First-principles data

Formula	Method	G_iso [GPa]	Effective isotropic Young modulus Y [GPa]	Isotropic Poisson's ratio	Elastic stiffness c11 [GPa]	Elastic stiffness c12 [GPa]	Elastic stiffness c13 [GPa]
perovskite NaO3Os	HSE06+D3	107	268	0.249	320	78.0	159